Compound; Case; Functional; Remark; Result
hydroxylated HfO₂ (monoclinic) (1̄11), 2.3 terminal + 2.3 bridging OH/nm^2; reaction Fe(CO)5 → Fe(CO)4* + CO (neutral ligand's displacement), 1.31 nm² surface cell; transition-state theory on HSE06-D3(BJ)//r2SCAN+rVV10; not checked against measurements; "base-10 logarithm of the rate constant (s⁻¹) at 300 °C, with the adsorbed state as the initial state 1.1; base-10 logarithm of the rate constant (s⁻¹) at 400 °C, with the adsorbed state as the initial state 2.9"
otherwise clean Si₀.₅Ge₀.₅(001)(2×1) of an unrelaxed epilayer lattice-locked to silicon, −2.0% biaxial strain; "reaction SiHCl* → SiCl* + H* (decomposition of an adsorbed fragment; the group's H moves to a surface Si atom that is two bonds from its site) bridging the two atoms of one dimer (Si and Si), 2.36 nm² surface cell"; transition-state theory on RPBE//r2SCAN+rVV10; "r2SCAN+rVV10 missed its lab check on barriers; one random arrangement of the alloy"; "log10(k/s⁻¹) at 400 °C 5.2; log10(k/s⁻¹) at 600 °C 7.0; log10(k/s⁻¹) at 800 °C 8.2; log10(k/s⁻¹) at 1000 °C 9.0"
β-Si3N4(0001) with 6.0 NH2 and 6.0 NH per nm²; "etch step (*N)2(*NH)Ge(NH2) + HF(g) + H2O(g) → (*N)2(*NH)GeF + H2O(g) + NH3(g) (HF replacing NH2, with H2O as the proton's relay; Ge in place of the reacting Si atom), 1.50 nm² cell"; transition-state theory on r2SCAN+rVV10; this method missed its lab check on barriers; "log10 of the forward rate constant (s⁻¹) at 25 °C, starting from the adsorbed reactant -4.4; log10 of the forward rate constant (s⁻¹) at 250 °C, starting from the adsorbed reactant 3.0; log10 of the forward rate constant (s⁻¹) at 600 °C, starting from the adsorbed reactant 6.9"
α-cristobalite SiO₂(101) surface with 4.9 single silanol groups/nm²; "reaction Ge-O-H* + SiCl4 → Ge-O-SiCl3* + HCl (next cycle's ligand exchange; following O-H* + GeCl4 → O-GeCl3* + HCl and then O-GeCl3* + H2O → O-GeCl2(OH)* + HCl and then O-GeCl2(OH)* + H2O → O-GeCl(OH)2* + HCl and then O-GeCl(OH)2* + H2O → O-Ge(OH)3* + HCl; the grafted Ge is bonded to one O of the surface), 1.63 nm² supercell"; transition-state theory on HSE06-D3(BJ)//r2SCAN+rVV10 with a ωB97M-V cluster correction; "r2SCAN+rVV10 missed its lab check on barriers; a lower path may exist"; "log_10 k(300 °C) for barrier crossing by the adsorbed reactant (k in s⁻¹) 5.1; log_10 k(400 °C) for barrier crossing by the adsorbed reactant (k in s⁻¹) 6.1"
H-terminated Si(100)-(2×1) with one H per dimer atom; reaction Si-H* + AlMeCl2 → Si-AlCl2* + CH4 (ligand exchange on a hydrogen-ended surface), 1.18 nm² supercell; transition-state theory on rev-vdW-DF2//r2SCAN+rVV10; not checked against measurements; "log_10 k(300 °C) for barrier crossing by the adsorbed reactant (k in s⁻¹) 1.3; log_10 k(400 °C) for barrier crossing by the adsorbed reactant (k in s⁻¹) 2.9"
bare monoclinic ZrO2(-111); reaction ZnEt2 → ZnEt* + Et* (dissociative adsorption), 1.33 nm² cell; transition-state theory on r2SCAN+rVV10; "this method missed its lab check on barriers; a lower path may exist; the saddle may be that of another motion"; "log_10 k(100 °C) for barrier crossing by the adsorbed reactant (k in s⁻¹) 3.4; log_10 k(200 °C) for barrier crossing by the adsorbed reactant (k in s⁻¹) 5.5; log_10 k(300 °C) for barrier crossing by the adsorbed reactant (k in s⁻¹) 6.8; log_10 k(400 °C) for barrier crossing by the adsorbed reactant (k in s⁻¹) 7.7"
hydroxylated bixbyite In2O3(111), with 3.4 bridging OH per nm²; "reaction O-InMe2* + O3 → O-InMe(CH2-OOOH)* (oxidant's insertion; following O-H* + InMe3 → O-InMe2* + CH4; the grafted In is bonded to one O and one OH of the surface), 1.78 nm² cell"; transition-state theory on ωB97M-V//r2SCAN+rVV10; "not checked against measurements; a higher saddle may lie on the way; a lower path may exist; one determinant describes ozone poorly"; "base-10 logarithm of the rate constant (s⁻¹) at 300 °C, with the adsorbed state as the initial state 3.7; base-10 logarithm of the rate constant (s⁻¹) at 400 °C, with the adsorbed state as the initial state 5.2"